crystal & symmetry & theory & remark & result \\
\hline
monoclinic TiTaMo & #12 & r²SCAN & - & free-carrier plasma energy without interband screening 4.14 eV; smallest principal value of unscreened ħω_p 3.79 eV; position of the lowest plasmon resonance 10.32 eV; −ε$_1$/ε$_2$ at 633 nm 0.04; solar-weighted absorptance of an optically thick sample 37 %; visible transmittance T$_{vis}$ at a film thickness of 10 nm 20 % \\
tetragonal Pt$_9$GaSn$_2$ & #123 & r²SCAN & - & per-atom electron population of the occupied Sn(5s) states 1.4; occupied Sn 5s band center relative to the Fermi level -8.11 eV; per-atom electron population of the occupied Sn(5p) states 2.5; occupied Sn 5p band center relative to the Fermi level -5.41 eV \\
NdC₆N₉ & Cmcm, No. 63 & HSE06 & 4f levels left out & calculated band gap 4.85 eV \\
SrLaAsSe & R3m & r²SCAN+rVV10 shifted to the HSE06 gap & - & n$_{⊥c}$ (λ = 589 nm) 3.33; refractive index n$_c$ at 589 nm 3.34 \\
tetragonal Ta$_3$Mn$_2$Fe & #123 & r²SCAN & - & volume per atom 14.2 Å³/atom \\
orthorhombic Pt$_2$Si$_3$ & #62 & r²SCAN & - & ε$_1$ at 633 nm 8.0; ε″(633 nm) 18 \\
rhombohedral Mg$_2$CdBr$_6$·12H$_2$O & #148 & r²SCAN + SOC & - & spin splitting of the valence band 0.00 meV; k-linear spin-splitting coefficient of the valence band 0.00 eV Å; conduction-band spin splitting Δ$_c$ 0.00 meV; coefficient α of the linear-in-k spin splitting in the conduction band 0.00 eV Å \\
tetragonal MgNb$_2$Ni$_9$ & #123 & r²SCAN & - & average QTAIM atomic volume of Mg 4.9 Å3; average QTAIM atomic volume of Nb 12.1 Å3; average QTAIM atomic volume of Ni 12.7 Å3 \\
Sr2FeWO6 & P-1 & r²SCAN+U & - & per-atom electron population of the occupied Fe(3d) states 6.1; band center ε_3d − E$_{VBM}$ of occupied Fe states -3.57 eV; per-atom electron population of the occupied W(5d) states 3.0; band center ε_5d − E$_{VBM}$ of occupied W states -6.04 eV; per-atom electron population of the occupied O(2p) states 5.1; band center ε_2p − E$_{VBM}$ of occupied O states -4.08 eV \\
orthorhombic LaMg$_5$Ga$_2$ & #71 & r²SCAN & - & CIELAB lightness 84; color coordinate a* -2; CIELAB b* (+ yellow, − blue) -1; CIELAB chroma 2 \\
tetragonal Pd$_2$PtGa & #123 & r²SCAN & - & electronic density of states at the Fermi level N(E$_F$) 0.90 per eV per atom \\
tetragonal Dy$_2$Pd$_2$In & #127 & r²SCAN & - & shear modulus μ 36.6 GPa; modulus of elasticity 97.1 GPa; Poisson's ratio ν 0.33; crystal density 9.99 g/cm³; bulk modulus (K) 94.5 GPa; elastic anisotropy index Aᵁ 0.29 \\
tetragonal BaCuAgGe$_2$ & #119 & r²SCAN & - & imaginary part of the interband dielectric function at 3 eV 10; imaginary part of the interband dielectric function at 5 eV 7.2 \\
monoclinic GaAlSn & #11 & r²SCAN & - & bare plasma frequency ω$_{pl}$ 8.89 eV; square root of the mean-square Fermi velocity 12.3 ×10⁵ m/s; ρ·λ 8.13 ×10⁻¹⁶ Ω m²; smallest principal plasma frequency 7.52 eV; ħω_p (max) 9.84 eV; ρλ product along the best axis 6.62 ×10⁻¹⁶ Ω m² \\
K3NdSi2O7 & P63/mcm & r²SCAN & 4f levels left out & pressure derivative of the band gap 25.1 meV/GPa; calculated bandgap volume deformation potential α$_V$ -2.24 eV; calculated change in the smallest direct energy gap per unit volumetric strain -2.24 eV; bulk modulus (K) 89.3 GPa \\
CeB4 & P4/mbm & r²SCAN & - & bare plasma frequency ω$_{pl}$ 2.81 eV; square root of the mean-square Fermi velocity 2.40 ×10⁵ m/s; ρ·λ 16.5 ×10⁻¹⁶ Ω m²; smallest principal plasma frequency 2.44 eV; ħω_p (max) 3.45 eV; ρλ product along the best axis 11.1 ×10⁻¹⁶ Ω m² \\